Computed values

Mo/Si-terminated A15 Mo3Si(100) with 15.7 O atoms per nm², deposited at random and annealed, mean of 2 samples, 95 Å² surface cell by DFT-r2SCAN -> average Mo-O bonding distance, added atoms to substrate atoms 2.09 Å, average Si-O bonding distance, added atoms to substrate atoms 1.67 Å